Relaxed structures from a DFT study of an O vacancy near the interface of amorphous La2O3 on amorphous SiO2

They can include metastable forms and reference structures, such as a clean host or a free molecule. Learned potentials proposed many of the starting structures, and made any amorphous part.

A reaction's end (HLa36O123Si35, charge +1), relaxed in r2SCAN:
195
Lattice="11 0 0 0 11 0 0 0 26.0342" pbc="T T T"
La 4.934 10.447 0.048
Si 1.346 3.924 0.055
O 5.731 8.095 0.274
O 0.959 8.236 0.318
La 1.347 0.886 0.434
O 7.42 10.848 0.605
O 9.98 0.469 0.794
La 8.73 3.007 0.763
O 2.726 3.388 0.804
O 0.116 3.312 0.916
La 10.316 6.492 0.868
O 3.035 10.463 1.052
La 2.801 7.056 1.349
O 6.031 3.287 1.548
O 8.774 4.999 2.171
O 5.393 10.562 2.437
La 7.26 8.996 2.496
O 0.89 6.127 2.565
O 9.546 8.335 2.567
La 6.457 5.336 2.774
O 1.283 0.92 2.908
O 8.571 2.04 2.854
O 4.109 5.774 2.913
La 10.054 0.048 3.25
La 2.738 3.876 3.263
La 6.308 1.583 3.389
O 2.682 8.294 3.375
La 3.149 10.592 3.43
O 6.411 7.492 4.049
O 3.969 2.204 4.129
La 9.638 3.927 4.18
La 0.211 7.585 4.196
O 7.955 10.222 4.419
O 6.919 4.026 4.531
O 1.007 3.709 4.803
La 4.019 7.173 4.947
O 0.339 9.88 4.907
O 10.152 1.679 5.019
La 1.319 1.527 5.611
O 3.606 4.959 5.605
O 9.959 5.8 5.631
O 6.271 1.378 5.733
O 3.091 10.591 5.899
O 1.812 7.361 6.117
La 7.456 8.461 6.108
La 5.319 3.459 6.187
La 8.436 0.952 6.377
La 1.459 5.097 6.738
O 5.293 8.102 6.883
La 1.343 9.483 7.008
O 1.56 2.71 7.61
O 8.685 3.018 7.607
O 7.425 10.271 7.647
La 4.884 10.544 7.616
O 10.576 0.224 7.781
La 8.803 5.542 7.795
O 8.848 7.862 7.931
O 6.254 4.9 8.072
O 5.058 1.962 8.294
O 10.915 5.118 8.578
O 2.789 10.151 8.608
O 2.919 5.276 8.825
La 4.826 6.661 8.949
La 10.587 2.617 9.036
La 9.36 9.824 9.168
La 3.152 2.757 9.344
La 7.016 2.89 9.318
O 5.12 9.101 9.779
O 8.882 1.321 10.095
O 8.512 4.51 10.174
La 1.185 5.915 10.412
O 0.321 8.703 10.55
O 1.139 3.548 10.656
La 2.694 9.69 10.781
O 2.652 1.101 10.966
O 6.136 6.5 11.097
O 3.186 7.149 11.08
O 4.141 3.667 11.502
La 6.467 8.752 11.461
O 8.587 9.788 11.455
O 6.441 2.158 11.639
La 8.047 5.304 12.16
La 8.566 1.107 12.279
Si 5.311 2.996 12.427
La 1.936 2.546 12.53
O 10.662 6.265 12.593
La 4.263 6.004 12.716
La 10.377 8.764 12.695
O 4.798 10.152 12.854
O 10.933 1.487 12.962
O 1.935 5.042 13.135
O 1.641 9.832 13.06
O 5.94 4.268 13.199
O 8.853 3.361 13.271
O 8.162 7.589 13.33
O 4.415 1.889 13.361
H 4.945 9.311 13.406
Si 0.592 5.668 13.785
O 5.628 7.845 13.777
Si 4.449 0.373 13.98
O 9.727 10.632 14.17
Si 2.272 10.367 14.436
Si 10.717 0.857 14.457
Si 7.086 7.809 14.525
Si 9.483 3.548 14.737
O 10.756 4.588 14.681
O 1.029 6.958 14.765
O 5.799 0.385 14.894
O 1.189 0.427 15.101
O 10.03 2.111 15.303
O 2.644 9.016 15.306
O 7.306 9.241 15.272
O 3.551 6.404 15.375
O 8.293 4.188 15.668
O 7.287 6.65 15.656
Si 2.289 7.472 15.657
Si 6.642 10.516 15.987
O 5.621 4.779 16.195
Si 7.215 5.191 16.354
O 7.781 0.45 16.643
Si 4.213 5.46 16.591
O 3.075 4.361 16.954
O 5.54 10.059 17.063
O 2.077 7.444 17.263
O 0.963 2.886 17.716
O 4.432 6.472 17.837
O 7.588 5.203 17.945
Si 8.263 1.176 18.004
O 9.87 1.353 18.097
O 7.549 2.62 18.168
Si 2.375 3.53 18.162
Si 3.261 7.468 18.391
O 3.425 2.367 18.559
Si 5.174 9.833 18.61
Si 10.736 2.57 18.737
O 3.85 8.929 18.652
O 9.75 3.859 18.871
Si 8.127 3.974 18.866
O 4.835 0.248 19.316
O 7.814 0.311 19.273
O 6.453 9.108 19.321
O 1.961 4.465 19.427
Si 3.755 1.349 19.775
O 2.699 6.923 19.771
Si 7.611 9.956 20.088
O 0.321 2.189 20.206
O 2.409 0.591 20.25
O 9.05 9.24 20.283
O 7.615 4.078 20.398
Si 2.465 5.528 20.533
O 4.368 2.252 20.976
Si 1.084 1.047 21.078
O 3.857 4.916 21.079
O 0.34 8.225 21.215
O 0.051 10.824 21.197
Si 10.272 9.428 21.358
O 6.95 10.358 21.499
O 1.459 5.921 21.75
Si 4.38 3.607 21.854
Si 7.439 3.83 21.982
O 2.881 8.06 22.223
Si 1.342 7.481 22.253
O 5.864 3.904 22.378
O 1.621 1.602 22.501
O 7.961 2.358 22.468
O 8.16 5 22.813
O 9.572 9.412 22.802
Si 6.31 10.156 22.932
O 4.764 9.698 23.021
O 3.468 3.403 23.18
Si 3.892 8.379 23.425
O 6.321 0.587 23.698
Si 2.438 2.241 23.751
O 4.941 7.22 23.814
O 0.839 7.781 23.757
O 7.167 9.072 23.77
Si 7.545 1.676 23.893
O 8.963 7.139 24.047
Si 8.746 8.719 23.974
Si 8.307 5.665 24.28
O 8.787 0.852 24.552
O 1.33 3.011 24.675
O 0.972 10.369 24.716
O 3.362 1.379 24.76
O 3.063 8.704 24.798
O 7.03 2.768 24.932
Si 1.354 8.856 24.927
O 6.858 5.92 25.009
O 9.235 4.898 25.307
Si 5.533 6.834 25.302
O 9.182 9.317 25.411
La 4.868 3.52 25.66
O 1.351 5.501 25.91
Si 8.841 10.853 25.881
O 4.522 5.794 26.007

A reaction's end (HLa36O123Si35, charge +1), relaxed in r2SCAN:
195
Lattice="11 0 0 0 11 0 0 0 26.0342" pbc="T T T"
Si 1.352 3.911 0.03
O 4.585 5.786 0.034
La 4.931 10.462 0.024
O 5.763 8.111 0.262
O 0.975 8.219 0.333
La 1.349 0.885 0.417
O 7.431 10.843 0.58
La 8.723 2.995 0.744
O 9.993 0.446 0.797
O 2.736 3.376 0.774
O 0.127 3.309 0.906
La 10.319 6.477 0.852
O 3.035 10.482 1.039
La 2.802 7.019 1.356
O 6.062 3.261 1.529
O 8.76 5.008 2.144
La 7.269 8.989 2.432
O 5.396 10.579 2.413
O 0.882 6.102 2.551
O 9.542 8.334 2.557
O 8.606 2.056 2.838
La 6.451 5.302 2.778
O 1.331 0.984 2.927
O 4.088 5.723 2.955
La 2.719 3.82 3.227
La 10.066 0.083 3.263
La 6.358 1.538 3.413
O 2.674 8.295 3.356
La 3.15 10.604 3.412
O 6.406 7.488 3.997
O 4.066 2.28 4.123
La 9.671 3.949 4.141
La 0.223 7.612 4.169
O 7.933 10.309 4.327
O 7 4.01 4.552
O 1.04 3.727 4.824
La 4.012 7.172 4.943
O 0.311 9.89 4.918
O 10.158 1.715 5.031
O 10.028 5.8 5.615
La 1.316 1.573 5.685
O 6.227 1.316 5.795
O 3.623 5.011 5.753
O 3.041 10.72 5.855
La 7.439 8.525 6.033
O 1.795 7.408 6.095
La 5.338 3.476 6.17
La 8.473 0.992 6.419
La 1.411 5.164 6.728
O 5.288 8.194 6.798
La 1.317 9.509 7.029
La 4.9 10.706 7.457
O 7.386 10.312 7.607
O 1.55 2.804 7.678
O 8.697 3.018 7.652
La 8.767 5.533 7.747
O 10.532 0.181 7.81
O 8.709 7.843 7.864
O 6.269 4.942 8.038
O 5.003 2.065 8.297
O 2.861 10.148 8.528
O 10.876 5.147 8.564
La 4.953 6.786 8.88
O 2.91 5.592 9.031
La 10.597 2.648 9.138
La 9.22 9.771 9.194
La 7.012 2.91 9.346
La 3.176 3.072 9.375
O 5.108 9.003 9.843
O 8.829 1.359 10.123
O 8.474 4.577 10.175
La 0.98 6.079 10.395
O 10.982 8.472 10.454
O 1.102 3.701 10.7
La 2.975 10.031 10.734
O 2.621 1.319 10.84
O 5.96 6.482 11.181
O 8.461 9.805 11.489
O 4.121 3.735 11.626
O 2.877 7.497 11.621
O 6.436 2.269 11.654
La 6.33 8.773 11.722
La 7.985 5.303 12.187
La 8.486 1.089 12.308
H 2.388 8.002 12.3
O 4.821 10.495 12.382
Si 5.301 3.023 12.515
La 1.916 2.629 12.556
O 10.709 6.26 12.639
La 10.311 8.742 12.661
O 10.927 1.435 12.819
La 4.288 5.948 12.888
O 1.712 9.713 12.936
O 8.863 3.376 13.27
O 5.957 4.273 13.308
O 1.949 4.997 13.308
O 8.211 7.576 13.353
O 4.429 1.941 13.457
Si 4.542 0.302 13.747
Si 0.591 5.665 13.87
O 5.719 7.597 13.926
O 9.764 10.608 14.134
Si 10.781 0.826 14.334
Si 2.376 10.307 14.292
Si 7.179 7.695 14.612
O 5.918 0.189 14.662
Si 9.491 3.51 14.743
O 10.696 4.621 14.75
O 1.015 6.958 14.839
O 1.294 0.424 14.892
O 10.131 2.075 15.208
O 2.649 9.002 15.264
O 3.546 6.401 15.429
O 7.365 9.111 15.397
O 8.28 3.998 15.738
O 7.525 6.521 15.684
Si 2.293 7.485 15.692
Si 6.643 10.45 15.921
O 5.649 4.811 16.214
Si 7.269 5.097 16.387
O 7.736 0.428 16.617
Si 4.24 5.472 16.635
O 3.114 4.367 17.003
O 5.467 10.109 16.976
O 2.103 7.491 17.299
O 0.976 2.898 17.703
O 4.46 6.49 17.873
Si 8.272 1.137 17.968
O 9.882 1.344 18
O 7.609 5.14 17.981
O 7.542 2.564 18.2
Si 2.388 3.52 18.181
Si 3.287 7.485 18.422
Si 5.197 9.852 18.542
O 3.422 2.342 18.569
Si 10.749 2.524 18.704
O 3.884 8.943 18.686
O 9.755 3.795 18.914
Si 8.134 3.91 18.897
O 6.511 9.114 19.18
O 4.897 0.257 19.29
O 7.915 0.278 19.274
O 1.975 4.439 19.459
Si 3.795 1.326 19.771
O 2.716 6.912 19.791
Si 7.644 9.906 20.036
O 0.352 2.1 20.154
O 2.471 0.539 20.265
O 9.071 9.173 20.275
O 7.601 4.044 20.416
Si 2.498 5.511 20.547
O 4.403 2.236 20.972
Si 1.121 0.988 21.055
O 3.903 4.905 21.074
O 0.347 8.159 21.227
O 0.099 10.755 21.172
Si 10.293 9.376 21.343
O 6.926 10.251 21.438
O 1.503 5.885 21.78
Si 4.4 3.588 21.852
Si 7.447 3.807 21.998
O 2.893 8.041 22.241
Si 1.361 7.445 22.271
O 5.875 3.869 22.419
O 1.625 1.571 22.483
O 7.995 2.343 22.471
O 8.166 4.992 22.811
O 9.595 9.397 22.792
Si 6.335 10.098 22.898
O 4.786 9.662 23.044
O 3.461 3.39 23.162
Si 3.904 8.35 23.444
O 6.37 0.538 23.648
Si 2.442 2.22 23.728
O 7.195 9.019 23.741
O 4.937 7.178 23.838
O 0.857 7.758 23.774
Si 7.57 1.639 23.878
O 9.012 7.118 24.05
Si 8.776 8.695 23.962
Si 8.333 5.653 24.274
O 8.821 0.837 24.547
O 3.371 1.362 24.739
O 1.331 2.985 24.659
O 0.981 10.348 24.722
O 3.077 8.688 24.816
O 7.027 2.714 24.922
Si 1.369 8.837 24.939
O 6.893 5.923 25.014
O 9.256 4.868 25.291
Si 5.566 6.829 25.32
O 9.193 9.299 25.403
La 4.889 3.509 25.648
O 1.366 5.489 25.887
Si 8.861 10.837 25.873

A reaction's end (HLa36O123Si35, charge +1), relaxed in r2SCAN:
195
Lattice="11 0 0 0 11 0 0 0 26.0342" pbc="T T T"
La 4.904 10.457 0.033
Si 1.347 3.895 0.057
O 5.716 8.102 0.264
O 0.922 8.209 0.323
La 1.331 0.862 0.459
O 7.406 10.831 0.56
O 9.964 0.449 0.801
La 8.704 2.985 0.755
O 2.722 3.357 0.813
O 0.105 3.298 0.91
La 10.312 6.451 0.865
O 3.016 10.431 1.067
La 2.794 7.06 1.358
O 6.059 3.285 1.541
O 8.765 4.992 2.16
O 5.385 10.582 2.421
La 7.241 9 2.46
O 0.886 6.112 2.563
O 9.517 8.335 2.575
O 8.573 2.041 2.847
La 6.455 5.335 2.78
O 1.28 0.905 2.927
O 4.103 5.772 2.918
La 10.034 0.043 3.265
La 2.736 3.872 3.274
La 6.316 1.57 3.412
O 2.676 8.298 3.384
La 3.153 10.601 3.443
O 6.396 7.503 4.031
O 3.99 2.206 4.111
La 9.649 3.925 4.164
La 0.196 7.586 4.192
O 7.909 10.273 4.378
O 6.931 4.033 4.543
O 1.006 3.702 4.811
O 0.282 9.862 4.933
O 10.136 1.685 5.025
La 4.007 7.172 4.953
La 1.3 1.53 5.646
O 3.59 4.954 5.606
O 9.98 5.786 5.624
O 6.253 1.389 5.766
O 3.027 10.653 5.925
O 1.794 7.372 6.105
La 7.437 8.506 6.067
La 5.321 3.482 6.195
La 8.434 0.986 6.4
La 1.433 5.12 6.734
O 5.281 8.155 6.863
La 1.296 9.472 7.034
O 1.541 2.744 7.642
O 8.68 3.044 7.624
O 7.398 10.296 7.635
La 4.872 10.573 7.617
O 10.542 0.221 7.802
La 8.791 5.571 7.776
O 8.857 7.895 7.849
O 6.245 4.928 8.081
O 5.031 1.999 8.314
O 10.898 5.162 8.579
O 2.804 10.033 8.614
O 2.902 5.361 8.843
La 4.84 6.761 8.995
La 10.579 2.666 9.071
La 9.274 9.822 9.167
La 3.156 2.891 9.344
La 7.002 2.933 9.324
O 5.156 9.119 9.804
O 8.864 1.357 10.107
O 8.501 4.545 10.175
La 1.163 6.026 10.401
O 0.213 8.633 10.543
O 1.116 3.638 10.682
La 2.791 9.771 10.803
O 2.602 1.195 10.919
O 6.116 6.556 11.127
O 3.18 7.243 11.102
O 4.144 3.735 11.543
O 8.507 9.815 11.47
O 6.442 2.229 11.68
La 6.354 8.826 11.652
La 8.038 5.347 12.16
La 8.553 1.126 12.276
La 1.927 2.613 12.513
Si 5.337 3.107 12.456
O 4.715 10.44 12.516
O 10.655 6.265 12.632
La 10.299 8.744 12.649
La 4.255 6.08 12.746
O 10.987 1.428 12.989
O 1.648 9.747 13.089
O 5.978 4.369 13.216
O 1.944 5.07 13.167
O 8.874 3.363 13.27
O 8.193 7.609 13.353
O 4.487 2.024 13.473
Si 4.823 0.457 13.697
Si 0.585 5.654 13.812
O 5.683 7.701 13.883
O 9.679 10.614 14.174
Si 10.687 0.817 14.466
Si 2.079 10.168 14.534
H 3.497 0.049 14.589
O 6.146 0.328 14.615
Si 7.136 7.736 14.584
Si 9.497 3.514 14.741
O 10.776 4.543 14.694
O 1.001 6.904 14.85
O 1.121 0.299 15.181
O 10.038 2.074 15.31
O 3.553 6.354 15.408
O 2.589 8.932 15.421
O 7.362 9.13 15.407
O 8.317 4.087 15.713
O 7.436 6.566 15.674
Si 2.27 7.358 15.742
Si 6.736 10.503 15.925
O 5.669 4.744 16.186
Si 7.266 5.13 16.372
Si 4.26 5.404 16.595
O 7.824 0.398 16.709
O 3.125 4.3 16.942
O 5.439 10.267 16.865
O 2.099 7.321 17.348
O 0.975 2.895 17.728
O 4.495 6.405 17.846
O 7.617 5.178 17.965
Si 8.294 1.164 18.056
O 9.903 1.338 18.128
O 7.575 2.607 18.175
Si 2.387 3.542 18.173
Si 3.349 7.423 18.404
Si 5.19 9.892 18.422
O 3.922 8.912 18.492
O 3.411 2.38 18.625
Si 10.765 2.56 18.764
O 9.77 3.837 18.92
Si 8.148 3.955 18.889
O 6.545 9.185 19.001
O 4.835 0.237 19.244
O 7.854 0.374 19.384
O 1.973 4.557 19.374
Si 3.765 1.311 19.785
O 2.881 6.948 19.843
Si 7.604 9.919 20.002
O 0.389 2.184 20.218
O 9.05 9.216 20.222
O 2.431 0.53 20.26
O 7.61 4.075 20.405
Si 2.518 5.538 20.538
O 4.402 2.165 21.008
Si 1.107 1.006 21.083
O 3.857 4.822 21.081
O 0.337 8.213 21.194
O 0.039 10.809 21.166
Si 10.257 9.41 21.314
O 6.799 10.08 21.385
O 1.493 5.937 21.734
Si 4.396 3.532 21.871
Si 7.45 3.828 21.988
Si 1.338 7.49 22.248
O 2.865 8.096 22.245
O 5.876 3.855 22.389
O 1.643 1.535 22.516
O 8.028 2.38 22.468
O 8.139 5.026 22.803
O 9.538 9.393 22.75
Si 6.301 10.083 22.89
O 4.747 9.695 23.118
O 3.485 3.339 23.198
O 6.389 0.558 23.544
Si 3.869 8.364 23.463
O 0.813 7.777 23.747
Si 2.45 2.183 23.77
O 4.912 7.191 23.82
O 7.169 9.034 23.759
Si 7.57 1.653 23.857
Si 8.751 8.703 23.954
O 8.985 7.127 24.057
Si 8.304 5.664 24.279
O 8.809 0.849 24.542
O 1.342 2.965 24.683
O 0.966 10.352 24.726
O 3.373 1.325 24.785
O 3.033 8.658 24.835
O 6.994 2.701 24.912
Si 1.327 8.835 24.937
O 6.859 5.928 25.012
O 9.22 4.867 25.292
Si 5.526 6.828 25.309
O 9.197 9.316 25.379
La 4.868 3.511 25.679
O 1.357 5.472 25.902
Si 8.841 10.842 25.863
O 4.532 5.785 26.031

A reaction's end (HLa36O123Si35, charge +1), relaxed in r2SCAN:
195
Lattice="11 0 0 0 11 0 0 0 26.0342" pbc="T T T"
Si 1.347 3.914 0.046
La 4.915 10.48 0.033
O 5.711 8.133 0.255
O 0.968 8.237 0.301
La 1.336 0.882 0.447
O 7.409 10.855 0.57
O 9.971 0.456 0.806
La 8.732 3.005 0.764
O 2.729 3.374 0.791
O 0.121 3.304 0.915
La 10.328 6.495 0.861
O 3.029 10.468 1.071
La 2.812 7.08 1.353
O 6.03 3.302 1.534
O 8.79 5.001 2.163
O 5.387 10.595 2.423
O 0.913 6.153 2.543
O 9.53 8.344 2.547
La 7.251 9.022 2.453
La 6.466 5.362 2.743
O 1.284 0.903 2.911
O 8.574 2.056 2.856
O 4.111 5.775 2.907
La 10.052 0.05 3.269
La 2.743 3.877 3.259
La 6.306 1.605 3.385
O 2.727 8.322 3.377
La 3.164 10.619 3.443
O 6.413 7.507 3.993
O 3.936 2.155 4.1
La 9.638 3.936 4.176
La 0.203 7.598 4.184
O 7.944 10.253 4.38
O 6.904 4.08 4.522
O 0.995 3.729 4.773
La 4.029 7.154 4.936
O 0.323 9.857 4.922
O 10.16 1.682 5.034
La 1.347 1.535 5.611
O 3.582 4.938 5.591
O 9.953 5.806 5.623
O 6.307 1.451 5.71
O 1.79 7.36 6.048
La 7.508 8.466 6.033
O 3.014 10.698 6.062
La 5.339 3.507 6.204
La 8.437 0.989 6.382
La 1.407 5.127 6.703
O 5.349 8.131 6.808
La 1.324 9.426 7.06
O 1.569 2.753 7.594
O 8.688 3.034 7.647
O 7.422 10.272 7.56
La 4.927 10.48 7.665
La 8.768 5.56 7.807
O 10.594 0.209 7.869
O 8.91 7.889 7.867
O 6.19 4.918 8.092
O 5.059 1.945 8.312
O 10.876 5.132 8.561
O 3.011 9.3 8.592
O 2.864 5.399 8.819
La 10.622 2.573 9.037
La 4.765 6.887 8.96
La 9.243 9.817 9.184
La 7.001 2.92 9.341
La 3.196 2.955 9.267
O 5.501 9.086 9.706
O 8.862 1.354 10.121
O 8.424 4.616 10.194
La 1.118 5.995 10.36
O 1.141 3.633 10.621
O 0.255 8.715 10.555
O 2.491 1.131 10.665
La 2.637 9.707 10.793
O 3.166 7.224 11.107
O 6.043 6.572 11.313
O 4.135 3.656 11.525
O 8.535 9.806 11.513
O 6.462 2.216 11.673
La 6.359 8.879 11.682
La 7.983 5.324 12.196
La 8.554 1.12 12.305
La 1.938 2.51 12.407
O 4.625 10.345 12.416
Si 5.304 2.994 12.477
O 10.62 6.272 12.608
La 4.189 5.945 12.67
La 10.36 8.775 12.691
O 10.961 1.445 12.929
O 1.882 4.994 13.136
O 1.621 9.769 13.051
O 8.844 3.37 13.31
O 5.898 4.279 13.255
O 4.416 1.892 13.397
O 8.109 7.629 13.415
Si 4.485 0.261 13.729
Si 0.556 5.652 13.782
O 5.682 7.754 14.198
O 9.752 10.621 14.195
Si 10.778 0.828 14.437
Si 2.343 10.323 14.382
O 5.912 0.116 14.588
O 10.713 4.624 14.726
Si 9.501 3.52 14.766
O 1.025 6.941 14.757
Si 7.28 7.785 14.765
H 5.011 8.057 14.825
O 1.256 0.384 15.06
O 10.117 2.095 15.28
O 2.724 8.954 15.258
O 3.563 6.385 15.364
O 7.442 9.187 15.539
Si 2.281 7.44 15.645
O 8.312 4.059 15.771
O 7.544 6.584 15.796
Si 6.653 10.547 15.924
O 5.68 4.824 16.201
Si 7.287 5.121 16.437
O 7.703 0.596 16.559
Si 4.25 5.459 16.59
O 3.126 4.359 16.969
O 5.479 10.188 16.972
O 2.077 7.426 17.251
O 0.96 2.931 17.703
O 4.463 6.512 17.803
Si 8.253 1.197 17.962
O 9.861 1.387 18.03
O 7.597 5.176 18.029
Si 2.385 3.537 18.162
O 7.527 2.611 18.255
Si 3.277 7.485 18.365
Si 5.168 9.875 18.527
O 3.404 2.35 18.56
O 3.846 8.964 18.567
Si 10.742 2.567 18.72
O 9.751 3.84 18.937
Si 8.132 3.951 18.947
O 7.862 0.245 19.184
O 6.451 9.107 19.191
O 4.856 0.26 19.297
O 1.989 4.481 19.424
Si 3.764 1.342 19.774
O 2.756 6.935 19.759
Si 7.609 9.91 20.015
O 0.351 2.147 20.165
O 2.44 0.557 20.264
O 9.04 9.188 20.255
O 7.596 4.089 20.456
Si 2.507 5.542 20.526
O 4.381 2.253 20.965
Si 1.094 1.011 21.061
O 3.893 4.919 21.077
O 0.051 10.793 21.145
O 0.339 8.199 21.192
Si 10.267 9.401 21.323
O 6.922 10.305 21.418
O 1.493 5.927 21.737
Si 4.377 3.599 21.86
Si 7.426 3.831 22.033
Si 1.352 7.484 22.239
O 2.885 8.075 22.206
O 5.85 3.876 22.434
O 1.602 1.57 22.494
O 7.984 2.368 22.487
O 8.137 5.017 22.841
O 9.583 9.408 22.774
Si 6.327 10.131 22.879
O 4.777 9.694 22.995
O 3.43 3.393 23.158
Si 3.896 8.387 23.411
O 6.359 0.561 23.644
Si 2.422 2.218 23.741
O 0.848 7.792 23.74
O 7.184 9.043 23.712
O 4.932 7.218 23.808
Si 7.557 1.66 23.894
O 9 7.14 24.049
Si 8.761 8.716 23.951
Si 8.314 5.684 24.299
O 8.811 0.857 24.549
O 3.363 1.365 24.743
O 1.319 2.987 24.672
O 0.966 10.378 24.712
O 3.067 8.728 24.779
O 7.013 2.731 24.94
Si 1.358 8.867 24.913
O 6.875 5.965 25.033
O 9.234 4.896 25.314
Si 5.53 6.857 25.301
O 9.178 9.322 25.389
La 4.862 3.531 25.654
O 1.357 5.49 25.895
Si 8.843 10.853 25.873
O 4.535 5.809 26.014

A reaction's end (HLa36O123Si35, charge +1), relaxed in HSE06:
195
Lattice="11 0 0 0 11 0 0 0 26.0342" pbc="T T T"
La 4.939 10.505 0.011
Si 1.381 3.874 0.067
O 0.963 8.214 0.273
O 5.658 8.153 0.251
La 1.341 0.844 0.462
O 7.426 10.79 0.542
O 9.974 0.424 0.849
La 8.755 3.01 0.807
O 2.749 3.342 0.84
O 0.141 3.229 0.886
La 10.368 6.477 0.88
O 3.055 10.446 1.056
La 2.852 7.202 1.37
O 6.088 3.41 1.554
O 8.877 4.928 2.255
O 5.427 10.754 2.388
O 9.402 8.175 2.492
La 7.231 9.091 2.527
O 1.002 6.267 2.57
La 6.525 5.463 2.76
O 1.264 0.798 2.942
O 8.548 2.035 2.914
O 4.164 5.83 2.918
La 10.072 0.05 3.309
La 2.719 4.071 3.259
O 2.977 8.416 3.342
La 6.278 1.75 3.373
La 3.253 10.659 3.402
O 6.39 7.56 4.06
O 3.8 2.282 4.186
La 10.956 7.451 4.245
La 9.537 3.875 4.291
O 6.844 4.148 4.496
O 7.945 10.198 4.456
O 0.947 3.876 4.769
O 0.052 9.64 4.918
La 4.013 7.203 4.959
O 10.249 1.652 5.059
La 1.497 1.691 5.489
O 3.566 4.995 5.614
O 6.388 1.574 5.654
O 9.752 5.836 5.655
O 2.948 10.712 5.936
O 1.706 7.372 6.027
La 7.433 8.461 6.116
La 5.319 3.547 6.202
La 8.448 0.916 6.357
La 1.452 5.168 6.761
O 5.267 8.146 6.898
La 1.242 9.505 6.932
O 1.595 2.745 7.572
O 8.708 2.997 7.614
O 7.355 10.297 7.612
La 4.828 10.447 7.735
O 10.509 0.159 7.885
La 8.762 5.554 7.87
O 8.752 7.857 7.974
O 6.211 4.882 8.084
O 5.038 1.946 8.287
O 10.898 5.15 8.578
O 2.795 9.675 8.589
O 2.894 5.35 8.836
La 10.619 2.544 8.96
La 4.81 6.762 9.034
La 9.229 9.796 9.211
La 3.183 2.879 9.284
La 7.021 2.865 9.291
O 5.177 9.114 9.817
O 8.892 1.362 10.113
O 8.397 4.553 10.183
La 1.152 5.936 10.409
O 1.117 3.58 10.609
O 0.167 8.704 10.605
O 2.557 1.13 10.772
La 2.661 9.693 10.786
O 3.141 7.198 11.111
O 6.054 6.559 11.158
O 4.126 3.679 11.498
O 8.444 9.822 11.502
O 6.433 2.19 11.653
La 6.312 8.823 11.695
La 7.976 5.324 12.163
La 8.571 1.142 12.266
La 1.93 2.551 12.409
Si 5.314 3.058 12.415
O 4.639 10.382 12.548
O 10.65 6.256 12.62
La 4.235 6.045 12.746
La 10.247 8.734 12.672
O 0.004 1.459 13.016
O 1.911 5.01 13.126
O 1.593 9.752 13.099
O 5.934 4.324 13.18
O 8.843 3.365 13.283
O 4.451 1.979 13.425
O 8.163 7.575 13.363
Si 4.766 0.419 13.704
Si 0.574 5.625 13.79
O 5.666 7.65 13.902
O 9.663 10.643 14.14
Si 10.677 0.828 14.475
Si 2.037 10.15 14.543
H 3.442 0.058 14.612
O 6.075 0.311 14.636
Si 7.116 7.717 14.599
Si 9.482 3.518 14.745
O 10.754 4.545 14.691
O 1.015 6.867 14.829
O 1.081 0.268 15.208
O 10.019 2.078 15.315
O 3.546 6.325 15.403
O 2.573 8.907 15.398
O 7.339 9.138 15.38
O 8.314 4.103 15.723
O 7.435 6.582 15.718
Si 2.267 7.333 15.73
Si 6.719 10.503 15.926
O 5.681 4.748 16.2
Si 7.273 5.138 16.401
Si 4.265 5.397 16.598
O 7.812 0.423 16.673
O 5.463 10.245 16.905
O 3.144 4.288 16.959
O 2.101 7.316 17.334
O 0.995 2.877 17.736
O 4.497 6.415 17.831
Si 8.3 1.165 18.03
O 7.63 5.171 17.991
O 9.908 1.338 18.114
O 7.591 2.607 18.2
Si 2.406 3.518 18.181
Si 3.348 7.419 18.392
O 3.92 8.904 18.501
Si 5.197 9.871 18.455
O 3.429 2.352 18.613
Si 10.778 2.546 18.762
O 9.794 3.829 18.915
Si 8.176 3.951 18.909
O 6.535 9.15 19.053
O 4.844 0.216 19.272
O 7.859 0.339 19.328
O 1.999 4.52 19.392
Si 3.782 1.304 19.791
O 2.879 6.925 19.822
Si 7.628 9.908 19.995
O 0.389 2.165 20.218
O 9.08 9.214 20.194
O 2.447 0.537 20.273
O 7.674 4.076 20.436
Si 2.535 5.525 20.537
O 4.423 2.178 20.993
Si 1.123 1.005 21.093
O 3.875 4.827 21.092
O 0.366 8.213 21.153
O 0.065 10.802 21.174
Si 10.283 9.402 21.29
O 6.875 10.13 21.393
O 1.516 5.944 21.729
Si 4.423 3.534 21.867
Si 7.481 3.842 22.017
Si 1.372 7.506 22.212
O 2.894 8.117 22.2
O 5.901 3.864 22.375
O 1.665 1.543 22.52
O 8.049 2.405 22.526
O 9.559 9.365 22.718
O 8.145 5.04 22.851
Si 6.35 10.097 22.884
O 4.791 9.715 23.064
O 3.528 3.326 23.198
Si 3.894 8.402 23.418
O 6.437 0.553 23.578
O 0.848 7.811 23.704
O 7.201 9.03 23.743
Si 2.488 2.177 23.772
O 4.921 7.224 23.795
Si 7.588 1.673 23.909
Si 8.783 8.708 23.943
O 9.014 7.135 24.082
Si 8.298 5.695 24.319
O 8.843 0.9 24.596
O 1.393 2.967 24.685
O 0.978 10.378 24.725
O 3.404 1.322 24.788
O 3.054 8.718 24.776
Si 1.355 8.861 24.897
O 6.984 2.696 24.971
O 6.851 5.991 25.029
Si 5.505 6.879 25.295
O 9.248 9.348 25.341
O 9.178 4.904 25.366
La 4.875 3.573 25.708
Si 8.867 10.844 25.877
O 1.366 5.448 25.952
O 4.509 5.833 26.004
